Calculated properties

We ran HSE06@PBE on a (112̄0) slab of NaYOS (No. 156) (t_film = 6.4 Å) and found that its CBM depth below vacuum is 1.8 eV.

When the (10-10) surface of wurtzite ZnSe (P63mc) (3.5 Å film) is calculated with PBEsol+D3(BJ), the CBM depth below vacuum is 3.2 eV. In experiments on ZnSe (F-43m), the electron affinity is 4.09 eV (approximate value).

We ran DFT-PBEsol on neutral Te on the Se site (Te_{Se}) in a sheet of WSeTe (periodic cell with 36 atoms) (remark: doubtful) and found that its CBM depth below vacuum is 3.9 eV.

We ran DFT-HSE06 on a sheet of GeSb₂Se₄ (No. 160) (number of layers: 1) (remark: doubtful) and found that its CBM depth below vacuum is 4.7 eV.

We ran DFT-PBE on a (001) slab of sodium lanthanum oxide (No. 141) (t_film = 8.5 Å) (remark: doubtful: the cell isn't fully relaxed) and found that its CBM depth below vacuum is 1.1 eV.

We ran r2SCAN+D3(BJ) on a sheet of TiZrHf₂S₈ (No. 10) (2 ML) and found that its CBM depth below vacuum is 5.6 eV.

We ran HSE06@PBE on the (110) surface of vacancy-ordered double perovskite Cs2PbCl6 (Fm-3m) (7.7 Å film) and found that its CBM depth below vacuum is 5.6 eV.

We ran DFT (LDA) on a sheet of 2H-tin(IV) sulfide (4 ML) and found that its CBM depth below vacuum is 5.6 eV. In experiments on SnS2 (P-3m1), the electron affinity is 4.16 eV (single crystal, 300 K, slight surface contamination, possible band bending, XPS and IPES).